Simulation summary

r2SCAN+rVV10 predicts that the (0 1 0) face of Cu2CdSnSeS3 (Cm) (remark: on (010), S next to Cd and Cu, H to S) has an energy of side-by-side H2S dissociation products with the DFT functional chosen for the trial of -1.39 eV.